Simulation summary

cobalt disilicide (#225), H bound to the Si vacancy, H next to 1 Si and 2 Co / RPBE on rescaled r²SCAN geometries (remark: not checked against measurements) / binding energy of interstitial H to the vacancy (positive if they attract, without zero-point energy): 0.77 eV / binding energy of interstitial H to the vacancy (positive if they attract, with zero-point energy from r2SCAN): 0.82 eV
TiTaN2 (I41/amd), H trapped at a vacancy of Ta, H next to 1 N, one Ti atom moved from its own site to a site of Ta / RPBE on rescaled r²SCAN geometries (remark: not checked against measurements; the real crystal is probably full of vacancies, unlike this ideal one; the lone vacancy reconstructs, with one Ti atom moved from its own site to a site of Ta) / binding energy of interstitial H to the vacancy (positive if they attract, without zero-point energy): 1.30 eV / binding energy of interstitial H to the vacancy (positive if they attract, with zero-point energy from r2SCAN): 1.28 eV